r2SCAN meta-GGA predicts that the (101) surface of Hf4FeSi (P4/mcc) (6.1 Å film) has a surface energy of 2.10 J/m2.

HSE03+SOC predicts that the (110) surface plane of MgLaAgIn (F-43m, no. 216) (film 12.9 angstroms in thickness) (remark: doubtful: it includes the strain energy of another functional's geometry) has a surface energy of 0.83 J/m2.

vdW-DF gives the (100) surface plane of VRh (Cmmm, no. 65) (film 17.3 angstroms in thickness) (remark: doubtful: it includes the strain energy of another functional's geometry) a surface energy of 2.69 J/m2.

HSE06 hybrid DFT predicts that the (010) surface plane of Ga2AlPAs2 (Imm2, no. 44) (film 5.9 angstroms in thickness) has a surface energy of 0.73 J/m2.

DFT-LDA predicts that the (101) surface of Ag4Sn (I4/m) (3.5 Å film) (remark: doubtful: it includes the strain energy of another functional's geometry) has a surface energy of 1.17 J/m2.

SCAN+rVV10 predicts that the (10-10) surface plane of Ru5Ir (P-62m, no. 189) (film 16.2 angstroms in thickness) (remark: doubtful: it includes the strain energy of another functional's geometry) has a surface energy of 4.11 J/m2.

HSE06 hybrid DFT predicts that the (001) surface of Ti5Mo (P-1) (13.2 Å film) (remark: doubtful: it includes the strain energy of another functional's geometry) has a surface energy of 2.07 J/m2.

GGA-PBEsol gives the (110) surface plane of CoNi5 (P4/mmm, no. 123) (film 3.5 angstroms in thickness) a surface energy of 2.67 J/m2.